Simulation summary

* Cu13Mg6Co3RhSb3O26 (R3): r2SCAN+U volume 11.3 Å³ per atom
* Ac₄IrCSeI (Pm, monoclinic): r2SCAN magnetic moment 0.00 μB per atom
* Ga2Al3SeI9 (P1): r2SCAN density 3.61 g/cm³, energy above competing phases 11 meV/atom, cohesive energy 2.72 eV/atom
* barium cadmium telluride BaCdTe₂ (P2₁/c, monoclinic): HSE06 volume 40.3 Å³ per atom
* LiSr₆Al₆SbO₁₈ (R3̄, rhombohedral): r2SCAN shear modulus 33 GPa, Young's modulus 86 GPa
* VWSe₂S₂ (P6̄m2, hexagonal): r2SCAN+rVV10 (remark: the magnetic order is undecided) largest atomic moment 0.99 μB, magnetisation 0.10 T, lead of parallel spins over the best other order 0.0 meV per magnetic atom
* 3R-tantalum(IV) sulfide (R3m, rhombohedral): optB86b-vdW barrier to sliding 1.50 meV/Å², barrier to sliding, at the harder gap if there are two 1.50 meV/Å²
* WAlGe (C2/c): r2SCAN magnetic moment 0.00 μB per atom
* intermetallic Sr₃LuBi₃ (R3c, rhombohedral): r2SCAN+rVV10 magnetic moment 0.00 μB per atom
* intermetallic Sc₂Au₃Ga₅ (Cmc2₁, orthorhombic): r2SCAN volume 17.9 Å³ per atom
* zinc germanium nitride (P4̄m2, tetragonal): r2SCAN formation energy -0.29 eV per atom
* HgTaO3 (I4122): r2SCAN magnetic moment 0.00 μB per atom
* cesium bismuth antimonide Cs₂BiSb (P2₁2₁2₁, orthorhombic): G0W0 with spin-orbit coupling calculated band gap 1.12 eV
* V2ReMn (P4/mmm): r2SCAN density 10.52 g/cm³, energy above competing phases 19 meV/atom, cohesive energy 5.34 eV/atom, states at Fermi level 0.50 per eV per atom
* Re3ON (P63mc): r2SCAN, with independent particles film's extinction coefficient k at 365 nm 2.32, film's refractive index n at 365 nm 3.71
* tetragonal platinum monoxide: r2SCAN magnetic moment 0.00 μB per atom